DFT results

PBEsol+U predicts that LuZn3PAs2 (P-6m2) (+1% uniaxial strain along [0001], other dimensions held) has a strain-induced change in total energy of 1.212 meV per atom and a uniaxial stress (+ tensile, − compressive) of 1.645 GPa.
PET-OMat-S (machine-learned potential) predicts that LuNaO2 (I41/amd, tetragonal) ((001)-plane biaxial strain: +1.5%) has a strain-induced change in total energy of 4.398 meV per atom and an average in-plane stress (tensile positive) of 3.581 GPa.
MACE-MPA-0 (machine-learned potential) gives a sheet of Hf3TaS6Se2 (+6% biaxial strain in its plane) a strain-induced change in total energy of 64.68 meV per atom and a mean in-plane 2D stress (positive = tensile) of 3.954 N/m.
PET-OMat-S (machine-learned potential) gives Ge4Si5C5 (Cm, monoclinic) (uniaxially strained by -2.4% along [100]) a strain-induced change in total energy of 3.540 meV per atom and a uniaxial stress (+ tensile, − compressive) of -3.495 GPa.
LAK predicts that Sn4PbSe5 (I4/mmm, tetragonal) (+1.6% (001) biaxial strain, out-of-plane dimension fixed) has a strain-induced change in total energy of 5.178 meV per atom and an average in-plane stress (tensile positive) of 1.639 GPa.
GFN1-xTB (tight binding) predicts that ordered Ga0.875Al0.125P (P-4m2, tetragonal) ((001)-plane biaxial strain: -2.4%) has a strain-induced change in total energy of 8.977 meV per atom and an average in-plane stress (tensile positive) of -2.773 GPa.
rigid-ion Morse (force field) gives SnTiBa2O6 (P4mm, tetragonal) (uniaxially strained by +3% along [110]) (remark: doubtful) a strain-induced change in total energy of 5.737 meV per atom and a uniaxial stress (+ tensile, − compressive) of 4.414 GPa.
DFT (LDA) gives zinc blende silicon carbide ((111)-plane biaxial strain: -1%) a strain-induced change in total energy of 4.002 meV per atom and an average in-plane stress (tensile positive) of -6.383 GPa.
MACE-MPA-0 (machine-learned potential) gives NiAuSn8 (C222) (+3% biaxial strain in the (001) plane, other dimensions held) a strain-induced change in total energy of 15.28 meV per atom and an average in-plane stress (tensile positive) of 3.028 GPa.
PET-OMat-S (machine-learned potential) gives Al4NiCoRu2 (R-3m, rhombohedral) (uniaxially strained by +3.6% along [0001]) a strain-induced change in total energy of 13.25 meV per atom and a uniaxial stress (+ tensile, − compressive) of 8.852 GPa.
PW91 gives zinc blende cadmium telluride (F-43m, cubic) (uniaxially strained by -1.6% along [001]) a strain-induced change in total energy of 0.616 meV per atom and a uniaxial stress (+ tensile, − compressive) of -0.322 GPa.
PET-OMat-S (machine-learned potential) gives B20 RuGe (P213) (+3% biaxial strain in the (001) plane) a strain-induced change in total energy of 16.16 meV per atom and an average in-plane stress (tensile positive) of 6.006 GPa.